DFT results

With rev-vdW-DF2, we obtain for Bi4 Br2 Ru1 (I4/m, tetragonal) (+3% biaxial strain in the (110) plane, other dimensions held) (remark: doubtful) a hole conductivity effective mass (directional harmonic mean) of 2.779 mₑ.
Calculations on RbKSnCl6 (I-4) with PET-OMAD-S+D3(BJ) (machine-learned potential) yield a C$_{44}$ of 9.21 GPa, a Poisson's ratio (Voigt–Reuss–Hill average) of 0.321, a longitudinal wave velocity of the polycrystalline aggregate of 3.017 km s⁻¹, a v$_{t}$ (polycrystal) of 1.549 km s⁻¹ and a Debye temperature Θ$_{D}$ from the average sound velocity of 174.5 K.
With GGA-PBEsol, we obtain for O4 Pb2 V1 (I4/mmm, tetragonal) a formation energy from the elements of -1.65 eV atom⁻¹.
Calculations on Pt5Si3 (Pbam) with r²SCAN yield a formation energy from the elements of -0.55 eV atom⁻¹.
Calculations on Ni4Cu3Ag2 (Imm2) with r²SCAN yield a computed E$_{gap}$ of 0.00 eV.
Calculations on Hf4Se5S3 (Pm) with rVV10 yield an arithmetic mean of the Voigt and Reuss shear moduli of 18.95 GPa, a Young's modulus (Voigt–Reuss–Hill average) of 48.30 GPa and a Poisson's ratio (Voigt–Reuss–Hill average) of 0.274.
Calculations on La1 Li1 Pd1 (P-62m, hexagonal) with GGA-PBEsol yield a formation energy from the elements of -0.51 eV atom⁻¹.
With DD-RSH-CAM, we obtain for antimony sulfobromide (P3m1, trigonal) a computed smallest valence-to-conduction band gap at the same k-point of 2.087 eV and a 50th-percentile optical transition energy of 4.696 eV. Measurements on SbSBr (Pnma) find a band gap of 2.2 eV (single crystal, photoconductivity spectrum).